First-principles data

Crystal; Symmetry; Case; Functional; Remark; Result
CsAu3S2; P-3m1; P substituting for S, 1 in 12; DFT (r2SCAN); -; substitution energy 1.39 eV
arsenopyrite-type FeAsTe (010) surface; -; film 9.1 angstroms in thickness; WC; doubtful: it includes the strain energy of another functional's geometry; surface energy 1.25 J/m²
Mg3IrZn8; P3m1; neutral antisite zinc on the magnesium sublattice (next to 3 Ir, 1 Mg and 12 Zn), 36-atom cell, chemical potentials of the pure elements; DFT (r2SCAN); -; defect formation energy 0.90 eV
PtS; P42/m; -; DFT (r2SCAN); -; "lattice constant a 6.450 Å; lattice constant c 6.617 Å"
Li2MgI4; Cmmm; neutral I vacancy (5-fold site), 42-atom cell, from the pure elements; DFT (r2SCAN); -; defect formation energy 3.73 eV
ordered Ta2.5Nb1.5Si3; Amm2; -; mBEEF; doubtful: it includes the strain energy of another functional's geometry; energy of mixing from Nb4Si3 and Ta4Si3 in the I4/mmm structure 0.044 meV/atom
Ti2RhPtGa2; P-6m2; niobium dopant on a titanium site, dopant: Nb, 16.7%; LDA+SOC; -; density of states within about 0.4 eV of the Fermi level 0.600 states/eV per atom
MnPt2Cu6; C2/m; -; r2SCAN+rVV10; "not the ground state; doubtful: it includes the strain energy of another functional's geometry"; energy of formation -0.19 eV per atom
ScCu2Al (110) surface; Fm-3m; film 6.5 angstroms in thickness; rVV10; -; computed band gap 0.00 eV
EuAg4In8; C2/m; gold dopant on a silver site, site fraction 1/8; DFT (PBEsol); -; "lattice constant a 11.46 Å; lattice constant b 9.923 Å; lattice constant c 5.796 Å; mean distance from the doped site to its 10 nearest neighbours 2.952 Å; change in volume per atom 0.034 %"
Zn3In2Ge3N8; Cmm2; neutral In vacancy (site 2 of 2), 32-atom cell; hybrid DFT (HSE06); -; density of states within about 0.4 eV of the Fermi level 0.147 states/eV per atom
Cu2Ga6AsP3Te4; Fmm2; -; PET-MAD-S 1.6+D3(BJ) (machine-learned potential); -; "transverse speed of sound in a polycrystal 2.566 km/s; elastic Debye temperature 296.5 K"